First-principles data

oxidation of the silicon model compound Si(SiH3)(OH)2–H at the Si–H bond with ClO⁻ in water, stepwise oxidation mechanism, 3 additional explicit waters, etchant concentration 1 mol/L by LC-ωPBE-D3(BJ)/SMD//B3LYP-D4 (remark: this method missed its lab check; the change with temperature is unreliable; only the oxidant's O transfer was searched, and its Cl transfer may be much faster) => log10 of the per-bond transition state theory rate in s⁻¹ at 80 °C in 1 M etchant -2.0
Si-O scission by HF with HCl (aqueous, SiO2 modeled as the cluster Si(OSiH3)2(OH)-OH), associative mechanism, 3 additional explicit waters, preformed etchant complex at 1 mol/L by r2SCAN-D4/SMD//B3LYP-D4 (remark: this method missed its lab check; the change with temperature is unreliable) => log₁₀(k_TST/s⁻¹) per bond (80 °C, [preassociated etchant] = 1 M) 2.9
wet-chemical scission of the hafnium silicate model compound Si(OH)3–OHf(OH)3 at its Si–O linkage by F⁻ in aqueous medium, 3 additional explicit water molecules, 1 M etchant, associative mechanism by r2SCAN-D4/SMD//B3LYP-D4 (remark: this method missed its lab check; the change with temperature is unreliable; the metal has fewer neighbors than in many solids, so may react far more easily than its film; the metal may hold too few waters; forms with a further bridge, which can be much lower, were left out) => log10 of the per-bond transition state theory rate in s⁻¹ at 80 °C in 1 M etchant 4.6
the aqueous cleavage of the Si-H bond of SiH(SiH3)F-H (a cluster model of silicon) by HF, 3 further explicit waters, etchant at 1 mol/L, associative path by LC-ωPBE-D3(BJ)/SMD//B3LYP-D4 (remark: this method missed its lab check; the change with temperature is unreliable) => log10 of the per-bond transition state theory rate in s⁻¹ at 80 °C in 1 M etchant 2.5
Si–N bond cleavage by aqueous H2F3⁻ in the silicon nitride cluster model Si(NH2)(OH)2-NH2, 3 additional explicit water molecules, 1 M etchant, associative mechanism by PBE0-D3(BJ)/SMD//B3LYP-D4 (remark: this method missed its lab check; the change with temperature is unreliable; ωB97M-V's Si-N barriers are far below those from measured etch rates) => log10 of the per-bond transition state theory rate in s⁻¹ at 80 °C in 1 M etchant 7.0
aqueous OH⁻ attack on the Si-H bond in SiH(CH3)2-H as a cluster model of hydrogen-rich SiC or SiCO, 3 additional explicit water molecules, 1 M etchant, associative mechanism by ωB97M-V/C-PCM//B3LYP-D4 (remark: this method missed its lab check; the change with temperature is unreliable) => log10 of the per-bond transition state theory rate in s⁻¹ at 80 °C in 1 M etchant 0.1
wet-etch scission of the Si-N bond in the silicon oxynitride cluster Si(OSiH3)(NH2)2-NHSiH3 by HF plus H3PO4, associative mechanism, 3 additional explicit waters, preformed etchant complex at 1 mol/L by PBE0-D3(BJ)/SMD//B3LYP-D4 (remark: this method missed its lab check; the change with temperature is unreliable; probably overstates the barrier, as another protonated group would leave first; another of the molecules may react from a side branch more easily; ωB97M-V's Si-N barriers are far below those from measured etch rates) => log₁₀(k_TST/s⁻¹) per bond (80 °C, [preassociated etchant] = 1 M) 1.1, log₁₀(k_TST/s⁻¹) per bond (160 °C, [preassociated etchant] = 1 M) 3.5
aqueous-phase reaction of HF2⁻ with Ge(GeH3)(OH)2-GeH3 (Ge cluster model) that breaks the Ge-Ge bond, 4 additional explicit water molecules, 1 M etchant, associative mechanism by ωB97M-V/C-PCM//B3LYP-D4 (remark: this method missed its lab check; the change with temperature is unreliable; ωB97M-V's barriers for Ge and SiGe are far above those from measured etch rates) => log10 of the per-bond transition state theory rate in s⁻¹ at 80 °C in 1 M etchant -5.4
aqueous cleavage of the Sn-O bond of Sn(OH)3-OGa(OH)2(H2O) (a cluster model of an oxide of In, Ga, Zn or Sn, such as IGZO or ITO) by water, hydrolyzed in pure water, 3 more waters included explicitly by LC-ωPBE-D3(BJ)/SMD//B3LYP-D4 (remark: this method missed its lab check; the change with temperature is unreliable; the metal has fewer neighbors than in many solids, so may react far more easily than its film; the metal may hold too few waters; ωB97M-V's barriers on metals are below measured ones; forms with a further bridge, which can be much lower, were left out) => base-10 logarithm of the per-bond Eyring rate (s⁻¹) in neat water at 80 °C 5.3, base-10 logarithm of the per-bond Eyring rate (s⁻¹) in neat water at 160 °C 6.6
SiF3-N(SiH3)2 + H2O reaction in aqueous solution (Si–N cleavage, silicon nitride cluster model), with 1 more explicit water, in pure H2O, adduct-forming associative path by ωB97M-V/C-PCM//B3LYP-D4 (remark: this method missed its lab check; the change with temperature is unreliable; ωB97M-V's Si-N barriers are far below those from measured etch rates) => base-10 logarithm of the per-bond Eyring rate (s⁻¹) in neat water at 80 °C 0.6, base-10 logarithm of the per-bond Eyring rate (s⁻¹) in neat water at 160 °C 1.3
the aqueous cleavage of the Si-O bond of Si(NH2)(OH)2-OSiH3 (a cluster model of silicon oxynitride) by F⁻ with NH4⁺, 3 further explicit waters, etchant at 1 mol/L, its parts already together, associative path by r2SCAN-D4/SMD//B3LYP-D4 (remark: this method missed its lab check; the change with temperature is unreliable) => log₁₀(k_TST/s⁻¹) per bond (80 °C, [preassociated etchant] = 1 M) 3.9
H3O⁺-promoted hydrolysis of the Si–N bond of the Si3N4 model cluster Si(NH2)2(OH)-NHSiH3 in water, 4 additional explicit water molecules, 1 M etchant, associative mechanism by r2SCAN-D4/SMD//B3LYP-D4 (remark: this method missed its lab check; the change with temperature is unreliable; probably overstates the barrier, as another protonated group would leave first; ωB97M-V's Si-N barriers are far below those from measured etch rates) => log10 of the per-bond transition state theory rate in s⁻¹ at 80 °C in 1 M etchant 5.0, log10 of the per-bond transition state theory rate in s⁻¹ at 160 °C in 1 M etchant 6.3
Si–Cl bond-breaking reaction of Si(SiH3)3–Cl, a cluster model for Si following halogen-based etching, with OH⁻(aq), direct reaction in 1 M etchant without forming an adduct, 3 extra explicit solvent waters by ωB97M-V/C-PCM//B3LYP-D4 (remark: this method missed its lab check; the change with temperature is unreliable) => log10 of the per-bond transition state theory rate in s⁻¹ at 80 °C in 1 M etchant 6.2
Si(CH3)2(OH)–OSi(OH)3 + H2F3⁻(aq) (Si–O cleavage, low-k SiCOH cluster model), 3 additional explicit water molecules, 1 M etchant, associative mechanism by LC-ωPBE-D3(BJ)/SMD//B3LYP-D4 (remark: this method missed its lab check; the change with temperature is unreliable) => log10 of the per-bond transition state theory rate in s⁻¹ at 80 °C in 1 M etchant 0.1
cleavage of the Si–N bond of Si(NH2)2-NH in cyclic Si(NH2)2NH(SiH2NH)3, a cluster model for silicon nitride, by aqueous HF2⁻, 3 additional explicit water molecules, 1 M etchant, associative mechanism by r2SCAN-D4/SMD//B3LYP-D4 (remark: this method missed its lab check; the change with temperature is unreliable; probably overstates the barrier, as another protonated group would leave first; ωB97M-V's Si-N barriers are far below those from measured etch rates) => log10 of the per-bond transition state theory rate in s⁻¹ at 80 °C in 1 M etchant 4.9